Si(100)-(2×1)-Cl (one per dimer atom) with 3.4 F per nm² in place of Cl, one impact of a neutral 25 eV Ar atom, incident along the normal, aimed at a point 0.1 Å from the highest Si atom, on a line that passes 0.58 Å from F 1.5 Å above the top and 0.10 Å from Si at the top, slab at 0 K by r²SCAN (remark: not checked against measurements; one trajectory, not a mean) → net energy change of the relaxed slab plus any departed species at rest, relative to the pristine slab and the free projectile 3.32 eV
decomposition of H$_{2}$O$_{2}$* to OOH* + H* over Mo(110) in the presence of coadsorbed cyclopentadienyl (Cp) at 2.3 nm⁻², 1.75 nm² cell by optB88-vdW//rev-vdW-DF2 (remark: the same calculation in rev-vdW-DF2 missed its lab check on clean surfaces' barriers; only an estimate, as no saddle converged; a reactant or product has no intact minimum; the clean surface's cell may differ in width; the clean surface's value is doubtful) → transition-state destabilisation relative to the clean surface, both energies referenced to the gas (positive = less stable) -0.72 eV
free-standing (001) slab of monoclinic (P21/c) ZrO$_{2}$ with 6 cation layers, 2×1 cell, bare, doped with 1 La for Zr and 1 interstitial H per 54 Å² cell, dopants in the outermost cation layer by PBEsol on r2SCAN+rVV10 geometries (remark: not checked against measurements) → solution energy relative to hexagonal La$_{2}$O$_{3}$, H$_{2}$O and monoclinic ZrO$_{2}$ -1.805 eV per La, ΔE$_{vac}$(doped) − ΔE$_{vac}$(undoped) with ΔE$_{vac}$ taken as dopant-side face minus far face -0.98 eV
thermal ALD of NiSi on Ni/Si-terminated NiSi(010) (axes b < a < c) from Ni(Me-amd)2, then SiHCl3, then H2, doses: 10 Pa for 2 s then 100 Pa for 10 s then 100 Pa for 10 s, with 5 s purges, Me-amd: N,N'-dimethylacetamidinate by a mean-field microkinetic model on optB88-vdW//rev-vdW-DF2 (worse than guessing on published processes) (remark: this model missed its lab check; growth from the precursor alone may be false; the precursor already loosens a ligand as it lands; the model has no sink for the precursor's carbon, so any that stays limits growth; saturation is unsure, as dense layers rebuild the surface; no growth of NiSi, with solid C favoured; that may be false, as this functional puts deposition too far uphill) → net number of Ni atoms deposited per unit area per cycle at 100 °C 0.010 atoms/nm², net number of Si atoms deposited per unit area per cycle at 100 °C 0.00 atoms/nm²
chlorine occupying one sulfur site in a single layer of 2H-MoS$_{2}$ in vacuum with both in-plane lattice constants reduced by 2% by HSE06 (remark: a charge is only barely stable; such values missed their lab check) → (0/-1) acceptor level above the valence band 2.37 eV, (0/-1) acceptor level below the conduction band 0.13 eV, (0/-1) charge transition level relative to the vacuum level -3.91 eV
amorphous In-Ga-Zn-O (In:Ga:Zn = 10:1:1), O atom (bonded to 2 In and 1 Ga at 1.86 to 2.10 Å), defect-free, quenched sample 7 by LAK on r2SCAN geometries (remark: such values missed their lab check; a learned potential made the glass) → ¹⁷O C_Q 4.96 MHz
a-Ga-Zn-O (cation ratio Ga:Zn = 1:1), O atom (bonded to 2 Ga and 1 Zn; 3.53 Å from the defect) at interstitial H (charge +1; as a hydroxyl; nearest metals Ga at 2.4 Å, Zn at 2.6 Å, Ga at 3.2 Å, Zn at 3.4 Å and Zn at 3.6 Å) by r²SCAN (remark: not checked against measurements; a learned potential made the glass; includes a lasting rearrangement of the glass; without the cell's charged background, about 0.2 eV higher per unit of positive charge; with the core hole its sign may differ) → initial-state contribution to the O 1s binding energy shift from the average over O atoms in the defect-free film 0.30 eV, initial-state oxygen 1s core-electron binding energy minus that of the same atom without the defect -0.17 eV
a-In-Zn-O (cation ratio In:Zn = 1:5), Zn atom (with a share of the trapped electrons; neighbours O at 1.92, 2.01 and 2.01 Å; nearest metal In at 2.52 Å; 1.91 Å from the defect) at an O vacancy with one H 3.5 Å away (charge -1; as H on metal; the missing O was bonded to 1 In and 3 Zn; the metals nearest to the vacant site are In at 1.6 Å, Zn at 1.9 Å, Zn at 2.6 Å, Zn at 2.6 Å and Zn at 3.0 Å) by HSE06 ΔSCF on r2SCAN geometries (remark: not checked against measurements; a learned potential made the glass; metals trap two of the electrons, and in HSE06 such forms are almost never as stable as charge +1; includes a lasting rearrangement of the glass; without the cell's charged background, about 0.2 eV higher per unit of positive charge) → ΔE$_{B}$(Zn 2p) with respect to the pristine-film Zn average 0.39 eV